First-principles data

Task: estimate the PBEsol result for a neutral Al vacancy (VAl) in AlScN₂ (P4/mmm) (supercell size: 32 atoms, reference: pure elements).
Answer: formation energy 6.27 eV

Task: estimate the PBE result for the (0001) surface of TaGeSi (P3212) (6.6 Å film).
Answer: γ_surf 2.05 J m-2